First-principles data

formula	space group	case	theory	remark	result	experiment
Cu2CdSnSe4	Pmm2	+4.5% shear strain between [001] and [010]	LDA	-	DOS within ~0.2 eV of EF 0.105 states/eV per atom; energy difference ΔE with respect to the unstrained lattice 3.790 meV/atom; shear stress component 1.121 GPa	-
CrTi4N4	I4/m	+3.6% (001) biaxial strain, out-of-plane dimension fixed	r2SCAN	-	DOS within ~0.2 eV of EF 0.491 states/eV per atom; spin polarization ratio near the Fermi energy 8.59 %; highest spin moment of any atom 2.666 μB; energy difference ΔE with respect to the unstrained lattice 30.53 meV/atom; direction-averaged in-plane stress σip (positive for tension) 11.68 GPa	-
Ag3Ni6Ru	P3m1	-	PBEsol	-	DOS within ~0.2 eV of EF 1.311 states/eV per atom; spin polarization ratio near the Fermi energy -50.41 %; highest spin moment of any atom 0.666 μB	-
Pb5Ge2Sn3	Imm2	-1% biaxial strain parallel to (010)	PBEsol	-	DOS within ~0.2 eV of EF 0.202 states/eV per atom; energy difference ΔE with respect to the unstrained lattice 1.464 meV/atom; direction-averaged in-plane stress σip (positive for tension) -0.611 GPa	-
Nb2CSe2	R-3m	-2% biaxial strain parallel to (0001)	rev-vdW-DF2	doubtful: the average over energy may be far from the value at the Fermi level itself, and can even change the other way	DOS within ~0.2 eV of EF 0.210 states/eV per atom	-
AlInPt6	P4/mmm	-	PBEsol	-	DOS within ~0.2 eV of EF 0.714 states/eV per atom; shear modulus (VRH average) 82.67 GPa; isotropic Young's modulus in the Voigt–Reuss–Hill (VRH) scheme 222.4 GPa; elastic stiffness coefficient c11 314.3 GPa; elastic stiffness coefficient c12 208.7 GPa; elastic stiffness coefficient c13 195.8 GPa	-
Bi2AgCa	P4/nmm	-	vdW-DF-cx	-	DOS within ~0.2 eV of EF 0.487 states/eV per atom	-
Sc4C3P	R-3m	-	PBEsol	-	DOS within ~0.2 eV of EF 0.579 states/eV per atom; shear modulus (VRH average) 66.39 GPa; isotropic Young's modulus in the Voigt–Reuss–Hill (VRH) scheme 171.5 GPa; elastic stiffness coefficient c11 233.5 GPa; elastic stiffness coefficient c12 91.60 GPa; elastic stiffness coefficient c13 100.3 GPa	-
CuPt3Ge6	R-3m	-	r2SCAN	-	DOS within ~0.2 eV of EF 0.309 states/eV per atom	-
zirconium triselenide (ZrSe3)	Cmcm	-2% biaxial strain parallel to (010)	rev-vdW-DF2	-	DOS within ~0.2 eV of EF 0.204 states/eV per atom; energy difference ΔE with respect to the unstrained lattice 5.859 meV/atom; direction-averaged in-plane stress σip (positive for tension) -1.962 GPa	-
WVB4	Pmmm	uniaxial strain ε = +1% along [100]	r2SCAN+SOC	-	DOS within ~0.2 eV of EF 0.418 states/eV per atom; energy difference ΔE with respect to the unstrained lattice 1.423 meV/atom; uniaxial tensile stress (negative in compression) 5.460 GPa	-
cobalt disilicide (CoSi2)	C2/m	-	r2SCAN	-	DOS within ~0.2 eV of EF 0.385 states/eV per atom; shear modulus (VRH average) 80.90 GPa; isotropic Young's modulus in the Voigt–Reuss–Hill (VRH) scheme 210.1 GPa; isotropic Poisson ratio (VRH) 0.299; longitudinal sound velocity vl (polycrystalline) 7.415 km s⁻¹; transverse elastic wave velocity in the polycrystal 3.973 km s⁻¹	CoSi2 (Fm-3m): Young's modulus = 160 GPa